Calculated properties

[HSE06] ZnO, nearest-neighbor Cu_Zn–Liᵢ pair, defect charge +1, electron spin 1/2, point symmetry ~C1: net spin on all the Cu atoms = 0.77 electrons, net spin on all the Li atoms = 0.00 electrons, net spin on all the O atoms = 0.22 electrons, net spin on all the Zn atoms = 0.01 electrons